DFT results

aluminum antimonide (F-43m), Mo incorporated on the Al sublattice (MoAl), charge +1, 2 unpaired electrons
functional: GGA-PBEsol
d(Mo–Sb) for the 4 closest Sb atoms: 2.64 angstrom
Mo–Sb stretching force constant for the 4 nearest Sb neighbors: 7.6 eV/Å²